formula; case; method; remark; C_Q(¹⁷O) [MHz]; electric field gradient asymmetry parameter
melt-quenched amorphous InGaZnO4 (quench rate 270 K/ps); "O atom (bonded to 1 In, 1 Ga and 1 Zn; to 1 In, 2 Ga and 1 Zn without the defect; 3.89 Å from the defect) at interstitial H (charge -1; as a hydroxyl; nearest metals Zn at 2.6 Å, In at 2.6 Å, In at 2.7 Å, Ga at 3.0 Å and In at 3.4 Å)"; r2SCAN meta-GGA; "such values missed their lab check; a learned potential made the glass; metals trap two of the electrons, and in HSE06 such forms are almost never as stable as charge +1; the sign means little, as η is near 1"; -3.99; 0.94